Computed values

| Formula | Space group | Case | Theory | Ionization potential [eV] |
|---|---|---|---|---|
| boron nitride | #187 | two-dimensional (2D) nanosheet, 1 layer thick | GGA-PBE | 5.82 |
| In₂WO₆(001) surface | #136 | 4.8 Å slab | WC | 5.04 |
| 1T-hafnium disulfide | #164 | two-dimensional (2D) nanosheet, 2 monolayers | HSE06@PBE | 6.92 |
| BeHgZnTe3 | Cm | (010) surface, 6.4 Å film | PW91 | 5.27 |